euclase (BeAlSiO₄(OH)), (001) face, top layer H, then O, from the bulk band edges / r2SCAN / electron affinity: 1.69 eV
Sc₂SeS₂ in Immm, Se self-interstitial / DD-RSH-CAM (remark: further charges may be stable) / E(4+/3+) - E_VBM: 0.24 eV / E_CBM - E(4+/3+): 2.21 eV / E(3+/2+) - E_VBM: 0.41 eV / E_CBM - E(3+/2+): 2.05 eV / E(2+/0) - E_VBM: 0.43 eV / E_CBM - E(2+/0): 2.02 eV
BiCuO2 in P21/m, Cl on O's site, site 2e at 0.8 0.25 0.92, in the growth that favours it most / r2SCAN+rVV10 with HSE06 band edges / midgap formation energy: 1.75 eV
scheelite zirconium germanate, Zr-site vacancy / r2SCAN with HSE06 band edges (remark: further charges may be stable) / number of singly occupied orbitals in the +3 charge state: 1 / number of singly occupied orbitals in the +1 charge state: 1 / number of singly occupied orbitals in the 0 charge state: 0.00 / number of singly occupied orbitals in the -4 charge state: 0.00
barium silver gold antimonide (Ba₂AgAu₄Sb₃) in P4̄m2, (100) face, top layer BaAgAu₂Sb, then BaAu₂Sb₂ and, on the other side, top layer BaAu₂Sb₂, then BaAgAu₂Sb / r2SCAN+rVV10 / avg. surface energy γs: 0.80 J/m2 / half the trace of the mean surface stress tensor (tensile positive): 1.5 N/m
thallium copper hafnium selenide (Tl₂Cu₂Hf₃Se₈) in C2/m, (201̄) face, top layer Tl, then Se / r2SCAN+rVV10 / surface energy σ: 0.29 J/m2
potassium aluminum arsenide (K₃AlAs₂) in P1̄, As self-interstitial / r2SCAN+rVV10 with HSE06 band edges (remark: further charges may be stable) / acceptor ionization energy (0/-): 0.62 eV / E_CBM - E(0/-): 0.54 eV
titanium cobalt boride (Ti₂Co₆B) in Fm3̄m, (111) face, top layer TiCo₃, then B / r2SCAN / surface energy σ: 2.68 J/m2
barium lanthanum zinc sulfide (BaLa₂ZnS₅) in I4/mcm, substitutional Y on the Ba site / r2SCAN with HSE06 band edges / E(+/0) - E_VBM: 2.32 eV / donor ionization energy (+/0): 0.02 eV
Pb4ZrTi3O12 in I4mm, (310) surface, ending in half a plane of O over Pb2Ti2O2, from the bulk band edges / r2SCAN / ionization potential: 6.12 eV
orthorhombic yttrium tungstate, (100) face, top layer O, then O and WO / r2SCAN / surface relaxation Δz of the outer O atoms (relative to the slab center, outward positive): -0.16 Å
barium titanium oxide (Ba₄Ti₃O₁₀) in Fmm2, H interstitial defect / HSE06 / E(+/-) - E_VBM: 3.27 eV / E_CBM - E(+/-): 0.57 eV